a Ni4PdFe(110) slab (C2/m) (12.8 Å film) was studied in OFR2, where its DOS within ~0.2 eV of E_F equals 1.017 states/eV per atom, its spin polarisation of the electronic states near the Fermi level equals -67.35 % and its highest spin magnetic moment among all atomic sites equals 3.005 Bohr magnetons.